{"formula": "a free-standing (110) film of 12 cation layers cut from anatase (I41/amd) TiO2", "case": "with 3 H2O taken up on each face per 25 Å² cell", "xc": "one-shot HSE06 on r²SCAN+rVV10 orbitals and geometries", "remark": "not checked against measurements; these methods wrongly put other TiO2 phases below rutile", "0 K formation energy E_f relative to bulk rutile (P42/mnm) and H2O(g) [meV per cation]": -232.7, "energy of the parent bulk crystal relative to bulk rutile (P42/mnm) [meV per cation]": -90.5}